Calculations on K2Ge2F4ICl (Pm, no. 6) with HSE06 hybrid DFT (remark: doubtful: it includes the strain energy of another functional's geometry) yield an energy of mixing from KGeF2Cl and KGeF2I in the P21/m structure of 9.823 meV/atom.